DFT results

At the DFT-PBEsol level, substitutional magnesium in diamond-cubic Ge (Fd3̄m) (tetrahedral Td configuration in the -2 charge state, lattice fixed at experimental values) (remark: the cell may be too small) shows a mean bond length d_Mg–Ge from the defect Mg to its 4 nearest Ge atoms (64-atom host supercell, 1×1×1 k-mesh) of 2.486 angstrom. At the r2SCAN ΔSCF on HSE06 geometries level, an O atom (bonded to 1 Si at 1.64 Å and 1 Sb at 2.02 Å with an angle of 144°; bonded to the added Sb; 0.3 Å into the amorphous HfO2 from the interface) at a Si dangling bond (backed by two Si and one O) with Sb in place of the Si (charge 0; 0.1 Å into the Si from the interface) in a stack of HfO₂ layer on the (001) surface of silicon (remark: atoms' shifts narrowly missed their lab check; one small model of the interface) shows an O 1s core-level shift (CLS) referenced to the same atom in the defect-free cell of -0.80 eV. According to DFT-HSE06, an H atom in an interstitial position near the boundary between orthorhombic Hf₀.₅Zr₀.₅O₂(100) and amorphous Al₂O₃ (1.4 Å into the orthorhombic Hf0.5Zr0.5O2 from interface 1, bonded to 1 O + 1 Zr at charge +1, bonded to 2 Hf + 1 Zr at charge -2) (remark: one site in one model) has a net spin moment of the cell at charge +1 of 0.00 Bohr magnetons, a shortest bond length of the H atom, to O, charge state +1 of 1.006 angstrom and an IAO charge on the hydrogen atom (q = +1) of 0.35 e. According to DFT (LDA), the tetragonal polymorph of HfO₂ (P42/nmc) with 6.25% of its cation sites taken by Ba and 6.25% by W (stress-free, Hf₂₈Ba₂W₂O₆₄ SQS supercell, one configuration) (remark: not checked against measurements; the tetragonal cell is distorted, and is tetragonal only on average) has a mean electronic dielectric constant of 5.28. At the DFT-r2SCAN level, an O atom (neighbours Ga at 1.82 Å (which has 5 O), Zn at 1.90 Å (4 O), In at 2.12 Å (6 O); 4.23 Å from the defect) at an O vacancy holding one H (charge 0; as H on metal; the missing O was bonded to 3 Ga and 1 Zn; nearest metals Ga at 1.7 Å, Ga at 1.9 Å, Ga at 2.5 Å, Zn at 2.7 Å and Ga at 3.6 Å) in a-InGaZnO (In:Ga:Zn = 1:4:1) (remark: a learned potential made the glass; it may ionize in a larger cell; this form is never the stable one in HSE06) shows a s-projected atomic spin population (PAW sphere) of 0.009 electrons and a p-projected spin density integrated over the atomic PAW sphere of 0.047 electrons. According to r2SCAN+rVV10 on rescaled rev-vdW-DF2 geometries, Si-terminated ZrSi₂(021) with one Zr atom 1.1 Å below the surface replaced by Sn (axis convention c < a < b, Sn does not stay on the substitutional site) (remark: the same calculation in rev-vdW-DF2 missed its lab check on pure metals) has a substitution energy referenced to solid α-Sn and solid Zr of 3.21 eV. At the r2SCAN on HSE06 geometries level, a pair made of an oxygen-on-nitrogen antisite defect and substitutional aluminum on the silicon site in Si₂N₂O (Cmc2₁) (charge -1, spin 1/2, about C1 symmetry, nucleus: Al with 2 O at 1.71 to 1.74 Å and 2 N at 1.83 to 1.84 Å, part of the defect, 3.65 Å from the atom with the most spin) (remark: this charge is never the stable one; the isotropic part lacks core polarization) shows an isotropic component of the aluminum-27 hyperfine interaction of -0.08 MHz and a ²⁷Al anisotropic hyperfine constant b (A∥ = a + 2b) of 0.24 MHz. At the DFT-PBEsol level, a single Nb adatom at a densely packed step edge of Rh(100) (remark: the same calculation in r2SCAN+rVV10 missed its lab check on metal adatoms) shows an adsorption energy of the adatom attached to the step from the lower terrace, free-atom reference (negative = bound) of -8.908 eV. At the RPBE on rescaled r2SCAN geometries level, F trapped at a vacancy of Al in Ni₂Al₃ (P3̄m1) (most stable of the nonequivalent Al vacancy sites, F neighboring 2 Al, one Ni displaced from its regular site to a lattice site of Al) (remark: not checked against measurements; includes the vacancy's move to another kind of site) shows a vacancy trapping energy of interstitial fluorine neglecting zero-point energy (positive when trapping is favorable) of 0.65 eV and an Eb(F–vacancy) for interstitial F (positive = bound, incl. r²SCAN ZPE) of 0.65 eV. At the DFT-PBEsol level, W_2/InP(110) (clean surface) (lowest-energy configuration found, surface reaction allowed) (remark: the same calculation in r2SCAN+rVV10 missed its lab check; an atom lies within the surface; the lowest form lies wholly beneath the top layer; it reacts with the surface, and a lower structure may well be missing) shows an energy released per atom when isolated adatoms aggregate into the cluster (positive if exothermic) of 0.59 eV and an excess energy per atom relative to the bulk metal of 2.01 eV. According to r2SCAN+rVV10, the etch step *Ga + *OH + HCl(g) → *Ga-Cl + H2O(g) (HCl turning OH into H2O) on GaAs(110) with OH singly bound to each top Ga and H singly bound to each top As (1.35 nm² surface cell) (remark: the surface is metastable, as it has a lower form) has a change in zero-point energy from the separated reactants to the separated products of 0.07 eV. At the DFT-r2SCAN level, a pair made of hydrogen at an interstitial site and substitutional yttrium on the hafnium site in ordered Hf₀.₅Zr₀.₅O₂ (Pc) (ordered phase of the alloy, minimum-energy defect configuration at each q) (remark: not checked against measurements) shows a trap level Et − Ev (0/2−) of 3.19 eV, a pressure coefficient of ε(0/-2) − EV of 5 meV/GPa and a pressure dependence of the (0/-2) level depth below EC, d(EC − ET)/dP of 8 meV/GPa.